- gaseous Ni(CH2CHCH2)Br: ωB97X-D3(BJ) dipole moment 5.47 D
- amorphous indium zinc oxide with an atomic In:Zn ratio of 5:1, O atom (bonded to 3 In and 1 Zn at 2.01 to 2.22 Å), quenched structure 7, no defects: r2SCAN with semicore states (remark: such values missed their lab check; a learned potential made the glass) quadrupole coupling C_Q of ¹⁷O -1.97 MHz
- non-crystalline InGaZnO₄ carrying 6.9 OH per nm² of surface, Sn atom (in C4H13N2OSn; bonded to O and 2 N, and to 3 O of the surface) of the adsorbed product of the step O-Sn(NMe2)3* + H2O → O-Sn(NMe2)2(OH)* + HNMe2 (earlier: Sn(NMe2)4 binds at O-H and loses NMe2 as HNMe2), coverage 0.86 × 10¹⁴ cm⁻²: r2SCAN+rVV10 (remark: one small patch, and a learned potential made the glass; the surface is metastable, as it has a lower form; the product may have lower forms) bond length Sn-O 2.01 Å, shortest bond length Sn-N 2.05 Å, longest bond length Sn-N 2.23 Å, shortest bond length Sn-O (to the surface) 2.15 Å, longest bond length Sn-O (to the surface) 2.22 Å, height above the adsorbate-free surface's top heavy atom 0.4 Å
- a free-standing (001) film of 6 cation layers cut from polar orthorhombic (Pca21) ZrO2, polar axis c, 1×2 cell, with 2 × (OH⁻ added on the positive face and H⁺ added on the negative face), doped with 2 Nd for Zr and 1 O vacancy per 53 Å² cell, dopants in the outermost cation layer at the polarization's positive face: LDA on r2SCAN+rVV10 geometries (remark: not checked against measurements; includes a lasting rearrangement of the host) solution energy (taking up hexagonal Nd2O3 and giving off monoclinic ZrO2) -0.557 eV per Nd
- θ-Al₂O₃ (space group C2/m), complex of substitutional Hf on the Al site and substitutional Mg on the Al site, charge +1, spin 1/2, on the Al site with 6 O at a mean 1.93 Å and the Al site with 6 O at a mean 1.93 Å, about C1 symmetry, nucleus: O with 3 Al at 1.76 to 1.89 Å, 2.93 Å from the atom with the most spin: r2SCAN on HSE06 geometries (remark: HSE06, which gave the structure, may spread the hole too far) quadrupole coupling eQVzz/h of ¹⁷O 1.88 MHz, net spin on the atom (in its Voronoi cell) 0.058 electrons
- a shorted capacitor of polar (Pca21) Hf0.5Zr0.5O2 (001) between Ti-ended TiN(111) electrodes, 8 cation planes thick, ordered alloy, rock-salt TiN strained to fit the film, abrupt single-domain model, polarization counted from cubic fluorite, with 1/6 O removed for each outermost cation at its top interface: r2SCAN+rVV10 (remark: not checked against measurements; a band edge is near the Fermi level in r2SCAN+rVV10, so carriers may spill into the film; electrons in the film probably pin an interface's barrier) difference between the polarities in the two interfaces' mean electron barrier (polarized up minus down) -0.07 eV
- a-Zr₂Al₂O₇, reaction Zr-O + NH3 → Zr-NH2 + H-O of one molecule with one Zr-O bond, one typical site: 2.17 Å bond, attacked Zr with 8 O neighbors, leaving O with 1 Al and 2 Zr neighbors, angles to the bond 97° and 112°: PBE0-D3(BJ) on r2SCAN+rVV10 geometries (remark: a learned potential made the glass; the attacked bond doesn't fully break) theoretical gap of the cell at Γ (at the transition state) 5.60 eV, theoretical gap of the cell at Γ (in the product) 6.01 eV
- α-cristobalite-type SiO₂(101) with a surface OCH₃ concentration of 4.9 × 10¹⁸ m⁻², C atom (in C2H5S; bonded to 2 H, C and S) of reacted EtSH (split into C3H8S (with CH3 from the slab, with no bond to the surface) and H (on O)), coverage 0.61 × 10¹⁴ cm⁻²: HSE06 ΔSCF on r2SCAN+rVV10 geometries (remark: its lab check passed, but had no case like this; other products may be lower) core-level C 1s binding energy (from the vacuum level of the adsorbate-free surface, calibrated to one measured line) 290.39 eV